Calculated properties

| Formula | Space group | Case | Theory | Remark | Result |
|---|---|---|---|---|---|
| Ti<sub>5</sub>RhPd<sub>4</sub> | No. 123 | vanadium incorporated on the Ti sublattice (site 1 of 3), 1 out of 20 | MACE-MPA-0 (machine-learned potential) | - | substitution energy 0.75 eV |
| Ni<sub>8</sub>B<sub>3</sub>C | No. 89 | - | LDA | doubtful: it includes the strain energy of another functional's geometry | energy of mixing from Ni2B and Ni2C in the I4/mcm structure -5.095 meV/atom |